formula  symmetry  system  functional  remark  result  experiment
Ba24Sr11ScO36  Pmm2  (110) surface  r²SCAN  -  work function Φ 1.87 eV  -
OsNiSb6  C2/m  -  r2SCAN+rVV10  -  B0 98 GPa  -
La2Ni4ZnGe3  P-4m2  -  r²SCAN  -  modulus of rigidity (G) 38 GPa; elastic modulus (E) 103 GPa  -
Pd2La2O7  Fd-3m  -  r2SCAN (on a learned potential's structures, which DFT didn't relax again where its forces were small, with any size correction from that potential's own relaxations)  here with no correction for the supercell's size  Em (Cu_i, lowest-barrier path) 1.569 eV  -
PdSr3Sb2  Pnma  -  r2SCANh  -  calculated smallest direct gap 0.79 eV; calculated energy gap including spin-orbit interaction 0.75 eV; theoretical density 5.29 g/cm³; energy relative to competing phases -31 meV/atom  -
GaNi9Sr2  Cmmm  (130) surface plane  r²SCAN  -  specific surface energy 1.48 J m⁻²  -
ZnBa3O4  Pnma  -  r²SCAN  -  modulus of rigidity (G) 20 GPa; elastic modulus (E) 55 GPa  -
Sn2InNa  P212121  start: r²SCAN  GW (G0W0@r2SCAN)  -  calculated band-gap energy 0.49 eV  -
GaMnLa3Se7  P63  -  r2SCAN+rVV10  -  theoretical density 5.92 g/cm³; energy relative to competing phases -32 meV/atom; cohesive energy (E_coh) 4.98 eV per atom  -
Na2MnS2O8  C2/c  -  r2SCAN+U+rVV10  -  mean atomic volume 11.9 Å^3/atom  -
chalcopyrite MgSiP2  I-42d  -  HSE  -  calculated band-gap energy 1.99 eV  band gap 2.03 eV (chalcopyrite)
Mn4Sr7O13  P21/c  -  r²SCAN  -  modulus of rigidity (G) 56 GPa; elastic modulus (E) 140 GPa  -
Au3GaAl2  P21/m  -  r²SCAN  -  modulus of rigidity (G) 41 GPa; elastic modulus (E) 110 GPa  -
ZnSr2S3  Pnma  (210) surface plane  r²SCAN  -  IP 4.72 eV  -
Hf3YN4  Pm-3m  -  r²SCAN  -  ΔHf -1.86 eV per atom  -
YSr  P-3m1  -  r²SCAN  -  area-weighted mean surface energy from the Wulff construction 0.53 J m⁻²; Wulff area ratio A_{hkl}/A_total for the dominant form 33 %; flatness of the equilibrium crystal shape 1; elongation ratio of the Wulff shape 1.03; sphericity Ψ of the equilibrium particle shape 0.94; energy of formation for a particle 5 nanometres in size 0.307 eV per atom  -
HfCuAl  Amm2  -  r²SCAN  -  B0 137 GPa  -
BaMg8Al4  I4/mmm  -  revTPSS  -  mean atomic volume 22.2 Å^3/atom  -
TiTe3  P21/m  -  r2SCAN+rVV10  -  modulus of rigidity (G) 17 GPa; elastic modulus (E) 43 GPa  -
YIn2Sn  P4/mmm  (111) surface  RPBE  -  Ead of O using RPBE -0.47 eV; DFT-RPBE CO adsorption energy -0.72 eV; RPBE adsorption energy of O relative to that of CO 0.25 eV  -
FeMoSi  Pnma  -  r²SCAN  -  theoretical density 7.63 g/cm³; energy relative to competing phases 31 meV/atom; cohesive energy (E_coh) 5.29 eV per atom; electronic density of states at the Fermi level N(EF) 0.52 per eV per atom  -
Sr2Cs3F7  I4/mmm  -  r2SCAN+U, at the ground state's structure  -  estimated energy separation from the Ce³⁺ 5d state to the conduction band minimum 0.77 eV  -
Ga2Sr3O6  I4/mmm  -  HSEsol  -  ΔHf -2.57 eV per atom  -
BiIn2Ca  P4/mmm  (111) surface plane  r²SCAN  on (111), O next to Ca, H to Ca and In  kinetic barrier to dissociation of surface-bound H2O with the r2SCAN meta-GGA 1.12 eV; r2SCAN E_act for surface dissociation of H2O (gas-phase initial state) 0.35 eV; r²SCAN transition state energy for dissociative chemisorption of H2O 0.355 eV  -